Pd5CdSe (space group P4/mmm), r2SCAN structure
functional: r2SCAN with spin–orbit coupling + Boltzmann transport with a constant mean free path
remark: the same calculation in r2SCAN missed its lab check
apparent charge-carrier density from the modulus of the mean Hall constant at 295 K: 8.43 ×10²² cm⁻³
Hall-effect mobility at 295 K per nm of carrier mean free path: 0.295 cm²/Vs

HfRhSn (space group P-62m), r2SCAN structure
functional: PBEsol + Boltzmann transport with a constant mean free path
remark: the same calculation in r2SCAN missed its lab check; so anisotropic that a polycrystal's value can lie far from the mean; numerically unsure, as it hardly conducts in one direction
apparent charge-carrier density from the modulus of the mean Hall constant at 295 K: 0.195 ×10²² cm⁻³

Th3P4-type La3Te4, r2SCAN structure
functional: LAK + Boltzmann transport with a constant mean free path
remark: the same calculation in r2SCAN missed its lab check; without dispersion, so weakly bound layers or chains may lie too far apart
apparent charge-carrier density from the modulus of the mean Hall constant at 295 K: 0.461 ×10²² cm⁻³
Hall-effect mobility at 295 K per nm of carrier mean free path: 4.64 cm²/Vs

Mg2Ni3P (space group R-3m), r2SCAN structure
functional: HSE06 + Boltzmann transport with a constant mean free path
remark: the same calculation in r2SCAN missed its lab check; so anisotropic that a polycrystal's value can lie far from the mean
apparent charge-carrier density from the modulus of the mean Hall constant at 295 K: 2.88 ×10²² cm⁻³
Hall-effect mobility at 295 K per nm of carrier mean free path: 1.98 cm²/Vs

LaAu2Si2 (space group I4/mmm), r2SCAN structure
functional: LAK + Boltzmann transport with a constant mean free path
remark: the same calculation in r2SCAN missed its lab check
apparent charge-carrier density from the modulus of the mean Hall constant at 295 K: 1.79 ×10²² cm⁻³
Hall-effect mobility at 295 K per nm of carrier mean free path: 2.01 cm²/Vs

RbAu3Ga2 (space group Pnma), r2SCAN structure, axes b < c < a
functional: r2SCAN + Boltzmann transport with a constant mean free path
remark: this method missed its lab check; the bands' parts of the mean Hall coefficient nearly cancel, so unequal scattering could change even its sign; so anisotropic that a polycrystal's value can lie far from the mean
apparent charge-carrier density from the modulus of the mean Hall constant at 295 K: 1.34 ×10²² cm⁻³
Hall-effect mobility at 295 K per nm of carrier mean free path: 1.51 cm²/Vs

SrHg2 (space group Imma), r2SCAN structure, axes a < b < c
functional: r2SCAN with spin–orbit coupling + Boltzmann transport with a constant mean free path
remark: the same calculation in r2SCAN missed its lab check
apparent charge-carrier density from the modulus of the mean Hall constant at 295 K: 1.85 ×10²² cm⁻³
Hall-effect mobility at 295 K per nm of carrier mean free path: 1.68 cm²/Vs

Zr6PtSb2 (space group P-62m), r2SCAN structure
functional: PBEsol + Boltzmann transport with a constant mean free path
remark: the same calculation in r2SCAN missed its lab check; so anisotropic that a polycrystal's value can lie far from the mean
apparent charge-carrier density from the modulus of the mean Hall constant at 295 K: 0.985 ×10²² cm⁻³
Hall-effect mobility at 295 K per nm of carrier mean free path: 3.63 cm²/Vs

Ba4Bi3 (space group I-43d), r2SCAN structure
functional: r2SCAN with spin–orbit coupling + Boltzmann transport with a constant mean free path
remark: the same calculation in r2SCAN missed its lab check; without dispersion, so weakly bound layers or chains may lie too far apart
apparent charge-carrier density from the modulus of the mean Hall constant at 295 K: 0.235 ×10²² cm⁻³
Hall-effect mobility at 295 K per nm of carrier mean free path: 3.35 cm²/Vs

bismuth iridate pyrochlore, r2SCAN structure
functional: LAK + Boltzmann transport with a constant mean free path
remark: the same calculation in r2SCAN missed its lab check
apparent charge-carrier density from the modulus of the mean Hall constant at 295 K: 1.42 ×10²² cm⁻³
Hall-effect mobility at 295 K per nm of carrier mean free path: 1.94 cm²/Vs

HfNiP (space group Pnma), r2SCAN structure, axes b < a < c
functional: LAK + Boltzmann transport with a constant mean free path
remark: the same calculation in r2SCAN missed its lab check
apparent charge-carrier density from the modulus of the mean Hall constant at 295 K: 2.93 ×10²² cm⁻³
Hall-effect mobility at 295 K per nm of carrier mean free path: 1.04 cm²/Vs

Y3Cu4Sn4 (space group Immm), r2SCAN structure, axes a < b < c
functional: HSE06 + Boltzmann transport with a constant mean free path
remark: the same calculation in r2SCAN missed its lab check; so anisotropic that a polycrystal's value can lie far from the mean
apparent charge-carrier density from the modulus of the mean Hall constant at 295 K: 0.575 ×10²² cm⁻³
Hall-effect mobility at 295 K per nm of carrier mean free path: 3.23 cm²/Vs

ZrCu2Zn (space group Fm-3m), r2SCAN structure
functional: r2SCAN with spin–orbit coupling + Boltzmann transport with a constant mean free path
remark: the same calculation in r2SCAN missed its lab check
apparent charge-carrier density from the modulus of the mean Hall constant at 295 K: 1.81 ×10²² cm⁻³
Hall-effect mobility at 295 K per nm of carrier mean free path: 2.28 cm²/Vs

hexagonal zirconium monophosphide, r2SCAN structure
functional: PBEsol + Boltzmann transport with a constant mean free path
remark: the same calculation in r2SCAN missed its lab check
apparent charge-carrier density from the modulus of the mean Hall constant at 295 K: 0.714 ×10²² cm⁻³
Hall-effect mobility at 295 K per nm of carrier mean free path: 3.33 cm²/Vs

HfP2 (hafnium diphosphide) (space group Pnma), r2SCAN structure, axes b < a < c
functional: PBEsol + Boltzmann transport with a constant mean free path
remark: the same calculation in r2SCAN missed its lab check; the mean Hall coefficient's sign depends on the scattering that is assumed; so anisotropic that a polycrystal's value can lie far from the mean
apparent charge-carrier density from the modulus of the mean Hall constant at 295 K: 0.735 ×10²² cm⁻³
Hall-effect mobility at 295 K per nm of carrier mean free path: 1.38 cm²/Vs

Zr5Sn3P (space group P6_3/mcm), r2SCAN structure
functional: PBEsol + Boltzmann transport with a constant mean free path
remark: the same calculation in r2SCAN missed its lab check
apparent charge-carrier density from the modulus of the mean Hall constant at 295 K: 0.918 ×10²² cm⁻³
Hall-effect mobility at 295 K per nm of carrier mean free path: 2.72 cm²/Vs

Ti2PbC (space group P63/mmc), r2SCAN structure
functional: r2SCAN with spin–orbit coupling + Boltzmann transport with a constant mean free path
remark: the same calculation in r2SCAN missed its lab check; so anisotropic that a polycrystal's value can lie far from the mean
apparent charge-carrier density from the modulus of the mean Hall constant at 295 K: 1.65 ×10²² cm⁻³
Hall-effect mobility at 295 K per nm of carrier mean free path: 2.81 cm²/Vs

Y2BiO2 (space group I4/mmm), r2SCAN structure
functional: r2SCAN + Boltzmann transport with a constant mean free path
remark: this method missed its lab check; may not be converged; so anisotropic that a polycrystal's value can lie far from the mean; numerically unsure, as it hardly conducts in one direction
apparent charge-carrier density from the modulus of the mean Hall constant at 295 K: 2.25 ×10²² cm⁻³

Zr3O (space group P6322), r2SCAN structure
functional: PBEsol + Boltzmann transport with a constant mean free path
remark: the same calculation in r2SCAN missed its lab check; so anisotropic that a polycrystal's value can lie far from the mean
apparent charge-carrier density from the modulus of the mean Hall constant at 295 K: 1.86 ×10²² cm⁻³
Hall-effect mobility at 295 K per nm of carrier mean free path: 1.77 cm²/Vs

L12 LaPd3, r2SCAN structure
functional: HSE06 + Boltzmann transport with a constant mean free path
remark: the same calculation in r2SCAN missed its lab check
apparent charge-carrier density from the modulus of the mean Hall constant at 295 K: 5.04 ×10²² cm⁻³
Hall-effect mobility at 295 K per nm of carrier mean free path: 0.653 cm²/Vs

BaPtAs2 (space group Cmcm), r2SCAN structure, axes c < a < b
functional: r2SCAN with spin–orbit coupling + Boltzmann transport with a constant mean free path
remark: the same calculation in r2SCAN missed its lab check; so anisotropic that a polycrystal's value can lie far from the mean
apparent charge-carrier density from the modulus of the mean Hall constant at 295 K: 3.76 ×10²² cm⁻³
Hall-effect mobility at 295 K per nm of carrier mean free path: 0.687 cm²/Vs

Ni2NbAl (space group Fm-3m), r2SCAN structure
functional: PBEsol + Boltzmann transport with a constant mean free path
remark: the same calculation in r2SCAN missed its lab check; the lattice has imaginary phonons at 295 K in one or more functionals
apparent charge-carrier density from the modulus of the mean Hall constant at 295 K: 2.10 ×10²² cm⁻³
Hall-effect mobility at 295 K per nm of carrier mean free path: 2.34 cm²/Vs

La2Ir3Ge5 (space group Ibam), r2SCAN structure, axes c < a < b
functional: LAK + Boltzmann transport with a constant mean free path
remark: the same calculation in r2SCAN missed its lab check
apparent charge-carrier density from the modulus of the mean Hall constant at 295 K: 2.47 ×10²² cm⁻³
Hall-effect mobility at 295 K per nm of carrier mean free path: 0.748 cm²/Vs

Hg (space group R-3m), r2SCAN structure
functional: r2SCAN with spin–orbit coupling + Boltzmann transport with a constant mean free path
remark: the same calculation in r2SCAN missed its lab check; the lattice has imaginary phonons at 295 K in one or more functionals
apparent charge-carrier density from the modulus of the mean Hall constant at 295 K: 7.18 ×10²² cm⁻³
Hall-effect mobility at 295 K per nm of carrier mean free path: 0.697 cm²/Vs

LiRh3 (space group Imm2), r2SCAN structure, axes a < c < b
functional: HSE06 + Boltzmann transport with a constant mean free path
remark: the same calculation in r2SCAN missed its lab check; so anisotropic that a polycrystal's value can lie far from the mean
apparent charge-carrier density from the modulus of the mean Hall constant at 295 K: 6.94 ×10²² cm⁻³
Hall-effect mobility at 295 K per nm of carrier mean free path: 1.36 cm²/Vs

Ba5Ga5Pb (space group P-6m2), r2SCAN structure
functional: r2SCAN with spin–orbit coupling + Boltzmann transport with a constant mean free path
remark: the same calculation in r2SCAN missed its lab check; may not be converged
apparent charge-carrier density from the modulus of the mean Hall constant at 295 K: 0.777 ×10²² cm⁻³
Hall-effect mobility at 295 K per nm of carrier mean free path: 2.12 cm²/Vs

NiRhP (space group P4/nmm), r2SCAN structure
functional: r2SCAN + Boltzmann transport with a constant mean free path
remark: this method missed its lab check; the bands' parts of the mean Hall coefficient nearly cancel, so unequal scattering could change even its sign
apparent charge-carrier density from the modulus of the mean Hall constant at 295 K: 5.30 ×10²² cm⁻³
Hall-effect mobility at 295 K per nm of carrier mean free path: 0.377 cm²/Vs

YPtGe (space group Pnma), r2SCAN structure, axes b < a < c
functional: r2SCAN with spin–orbit coupling + Boltzmann transport with a constant mean free path
remark: the same calculation in r2SCAN missed its lab check; so anisotropic that a polycrystal's value can lie far from the mean
apparent charge-carrier density from the modulus of the mean Hall constant at 295 K: 2.58 ×10²² cm⁻³
Hall-effect mobility at 295 K per nm of carrier mean free path: 1.30 cm²/Vs

V2CAs (space group P6_3/mmc), r2SCAN structure
functional: HSE06 + Boltzmann transport with a constant mean free path
remark: the same calculation in r2SCAN missed its lab check
apparent charge-carrier density from the modulus of the mean Hall constant at 295 K: 4.68 ×10²² cm⁻³
Hall-effect mobility at 295 K per nm of carrier mean free path: 1.07 cm²/Vs

BaCu2Sb2 (space group P4/nmm), r2SCAN structure
functional: r2SCAN + Boltzmann transport with a constant mean free path
remark: this method missed its lab check; so anisotropic that a polycrystal's value can lie far from the mean
apparent charge-carrier density from the modulus of the mean Hall constant at 295 K: 1.10 ×10²² cm⁻³
Hall-effect mobility at 295 K per nm of carrier mean free path: 2.86 cm²/Vs

Hf2Ni3Si4 (space group Cmce), r2SCAN structure, axes a < c < b
functional: PBEsol + Boltzmann transport with a constant mean free path
remark: the same calculation in r2SCAN missed its lab check; so anisotropic that a polycrystal's value can lie far from the mean
apparent charge-carrier density from the modulus of the mean Hall constant at 295 K: 2.54 ×10²² cm⁻³
Hall-effect mobility at 295 K per nm of carrier mean free path: 1.21 cm²/Vs

Y3Tl5 (space group Cmcm), r2SCAN structure, axes b < a < c
functional: PBEsol + Boltzmann transport with a constant mean free path
remark: the same calculation in r2SCAN missed its lab check
apparent charge-carrier density from the modulus of the mean Hall constant at 295 K: 3.11 ×10²² cm⁻³
Hall-effect mobility at 295 K per nm of carrier mean free path: 0.852 cm²/Vs